BAlNP [Pmm2, #25]
functional: r2SCAN
theoretical electronic band gap: 0.00 eV